DFT results

We ran transition-state theory on CCSD(T)//PBE0-D3(BJ) on the gas-phase reaction GeH3(iPr) → GeH2 + C3H8 (remark: not checked against measurements) and found that its log10 of the high-pressure rate constant in s⁻¹ (200 °C) is -13.1, its log10 of the high-pressure rate constant in s⁻¹ (300 °C) is -8.4 and its log10 of the high-pressure rate constant in s⁻¹ (400 °C) is -5.1.
We ran PBEsol ΔSCF on r²SCAN+rVV10 geometries on a surface Co atom (bonded to 6 Si, and to C of the adsorbate; 0.1 Å below the adsorbate-free surface's top heavy atom) beside intact adsorbed CoCp(CO)2 on uncovered (111) face of CoSi₂ with a terminal silicon–cobalt–silicon trilayer (adsorbate coverage of 0.91 per nm²) (remark: its lab check passed, but had no case like this; partly dissociated, with a bond stretched by over 18%; its calibration, in a metal, may not carry over) and found that its core-level Co 2p3/2 binding energy (from the Fermi level, calibrated to one measured line) is 778.88 eV.